First-principles data

Se2S (C2) by DFT-LDA (remark: doubtful: it includes the strain energy of another functional's geometry) → energy of mixing from Se and S in the P3221 structure 20.54 meV/atom